Simulation summary

r2SCAN+rVV10 predicts that C26H36N2O10Zn (space group C2) has an energy separation between the two highest valence bands of 0.00 eV.
r2SCAN+rVV10 predicts that C11H15ClN4 (space group P21) has an energy separation between the two highest valence bands of 0.00 eV.
r2SCAN+rVV10 predicts that Cs3Y2Br9 (space group R-3c) has an energy separation between the two highest valence bands of 0.06 eV.
r2SCAN gives LiAgGa2Se4 (space group I-4) an energy separation between the two highest valence bands of 0.06 eV.
r2SCAN gives Ba2PdH4 (space group Pnma) an energy separation between the two highest valence bands of 0.00 eV.
r2SCAN predicts that MgHgZn2S4 (space group I-42m) has an energy separation between the two highest valence bands of 0.00 eV.
r2SCAN+rVV10 predicts that BaAg2SiSe4 (space group I222) has an energy separation between the two highest valence bands of 1.53 eV.
r2SCAN+rVV10 gives CsPtHCl6 (space group P1) an energy separation between the two highest valence bands of 0.30 eV.
r2SCAN+rVV10 gives C10H8O4N6 (space group P-1) an energy separation between the two highest valence bands of 1.14 eV.
r2SCAN+rVV10 predicts that Ra2Te3 (space group P-1) has an energy separation between the two highest valence bands of 0.40 eV.
r2SCAN+rVV10 gives K2S2 (space group P63/mmc) an energy separation between the two highest valence bands of 0.00 eV.
r2SCAN+rVV10 gives Rb3K2AuP2 (space group R-3m) an energy separation between the two highest valence bands of 0.00 eV.
r2SCAN predicts that Sr3CrN4 (space group Pmn21) has an energy separation between the two highest valence bands of 0.06 eV.
r2SCAN+rVV10 predicts that RaLa2ZnS5 (space group I4/mcm) has an energy separation between the two highest valence bands of 0.00 eV.
r2SCAN+rVV10 predicts that C6I2F4 (space group P21/c) has an energy separation between the two highest valence bands of 0.13 eV.
r2SCAN predicts that YZnPO (space group P4/nmm) has an energy separation between the two highest valence bands of 0.00 eV.
r2SCAN+rVV10 gives FrAuSe2 (space group P4/mbm) an energy separation between the two highest valence bands of 0.00 eV.
r2SCAN+rVV10 predicts that AgCN4H4 (space group P-1) has an energy separation between the two highest valence bands of 0.33 eV.
r2SCAN predicts that SrCa2WN4 (space group Pmn21) has an energy separation between the two highest valence bands of 0.00 eV.
r2SCAN+rVV10 predicts that C12H7BrCl2O3S (space group P-1) has an energy separation between the two highest valence bands of 0.08 eV.
r2SCAN+rVV10 gives ordered Mg0.5Cd0.5Te0.5Se0.5 (space group I212121) an energy separation between the two highest valence bands of 0.00 eV.
r2SCAN gives KCuF6 (space group C2/m) an energy separation between the two highest valence bands of 0.10 eV.
r2SCAN predicts that Ca2Nb2O7 (space group Cmc21) has an energy separation between the two highest valence bands of 0.00 eV.
r2SCAN gives Na4Tl3InO8 (space group R-3m) an energy separation between the two highest valence bands of 0.00 eV.
r2SCAN predicts that Cs2KGa9 (space group I-4m2) has an energy separation between the two highest valence bands of 0.46 eV.
r2SCAN gives AuAlS2 (space group C2/c) an energy separation between the two highest valence bands of 1.39 eV.
r2SCAN gives La2ZrN2S2 (space group I4/mmm) an energy separation between the two highest valence bands of 0.00 eV.
r2SCAN gives Cd4OS3 (space group Pmn21) an energy separation between the two highest valence bands of 0.00 eV.
r2SCAN+rVV10 gives K2HfBr5Cl (space group I4mm) an energy separation between the two highest valence bands of 0.00 eV.
r2SCAN+rVV10 predicts that Rb2SnI2Br4 (space group I4/m) has an energy separation between the two highest valence bands of 0.00 eV.